Compound; Symmetry; System; Method; Result
LaY3O6; R3; Hf substituting for La, 1 in 4; RS-DDH; "calculated widest gap near the Fermi level 4.716 eV; calculated gap between filled and empty levels 1.505 eV; net spin moment of the cell 1 μB; largest spin moment on one atom 0.203 μB"
Pd3Ta2; I4/mmm; -; PBEsol; density of states within about 0.4 eV of the Fermi level 0.676 states/eV per atom
FeSi3Zr3; C2/m; Co_Fe defect, 1 in every 6 substituted; AM05; density of states within about 0.4 eV of the Fermi level 0.552 states/eV per atom
Hf3Te2; I4/mmm; isolated sheet, 1-layer-thick film; HSE06+D3(BJ); density of states within about 0.2 eV of the Fermi level 0.288 states/eV per atom
Ga2MgRuSc4; R-3m; Ga_Ru[0] defect, 32-atom supercell, referenced to the pure elements; PBEsol; defect formation energy -0.44 eV
Br2O4Pb2SnTe; Amm2; -; r2SCAN; volume 20.4 Å³/atom
CdCu3O6Sn2; P4mm; -; vdW-DF2; density of states within about 0.4 eV of the Fermi level 0.257 states/eV per atom
Rb2ThAg2Se4; C2/m; -; r2SCAN; energy of formation -1.32 eV/atom